Cu7Sn [Fm-3m], neutral Cu-on-Sn antisite, 32-atom cell, Sn-rich by PET-MAD-S 1.6 (machine-learned potential) → defect formation energy -0.66 eV
MgCu2SiS2TeSe [Cm] by PBEsol → theoretical band-gap energy 0.98 eV
Ba4Au2AsP [P2/m], neutral Cu interstitial, 32-atom cell, from the pure elements by r2SCAN → defect formation energy 0.71 eV
InAl₄AsSbP₃ [Cm, monoclinic] by PET-OMat-S (machine-learned potential) → polycrystalline longitudinal sound velocity 5.709 km s⁻¹, transverse wave speed cT in a polycrystalline solid 3.236 km s⁻¹, θD from the mean sound velocity 371.0 K
Mg₂Cd₈S₆TeSe₃ [Pm, monoclinic] by PBEsol → hole effective mass mh* harmonically averaged over directions 0.432 mₑ, excess enthalpy over a mechanical mixture of R3m MgCd₄S₃Se₂ and R3m MgCd₄S₃Te₂ 5.770 meV atom⁻¹
Y4ScS4 [I4/m], (101) surface, 9.1 Å film by r²SCAN+SOC → mean density of states in a window of roughly ±0.2 eV centred on EF 0.641 states/eV per atom
NaTbS₂ [R-3m, rhombohedral] by r2SCAN → cell volume per atom 22.8 Å3/atom
Sr₂Pd₄As₃ [C2, monoclinic], neutral As vacancy defect (4-fold site), vs. pure elements, 36 atoms/cell by HSE06 (remark: doubtful: it includes the strain energy of another functional's geometry) → defect formation energy 2.67 eV
NaPdO₆I(11-20) surface [P312, trigonal], d_slab = 7.7 Å by r2SCAN → specific surface energy 1.55 J/m²
DyAgTe₂(100) surface [P-42₁m, tetragonal], d_slab = 3.5 Å by r2SCAN → maximum atom-resolved spin moment 4.653 μ_B
MnNiSe2 [P-3m1] by PBEsol → mean density of states in a window of roughly ±0.2 eV centred on EF 0.489 states/eV per atom, ⟨vF⟩ 3.611 10⁵ m/s, spin polarization near the Fermi level 28.87 %, maximum atom-resolved spin moment 3.493 μ_B
ScTl₂InBr₆ [R3, rhombohedral], neutral Tl vacancy defect (site 2 of 2), supercell of 30 atoms by r2SCAN → avg. 1NN radial relaxation around the defect (+ outward, − inward) -0.004 Å, maximum atomic displacement in the host lattice 0.528 Å
TaCrB4 [P6/mmm], (11-20) surface, 9.2 Å film by PBEsol → specific surface energy 2.99 J/m²
Ca₂GdYLi₄Pb₄ [C2/m, monoclinic] by HSE06 → formation energy -0.59 eV atom⁻¹
inverse perovskite Sc₃InN, Sn incorporated on the In sublattice, 1 in every 7 substituted by PBEsol → mean density of states in a window of roughly ±0.4 eV centred on EF 0.476 states/eV per atom
FrRb₃Se₂ [P-4m2, tetragonal] by r2SCAN → lattice parameter a 5.804 Å, c lattice constant 8.207 Å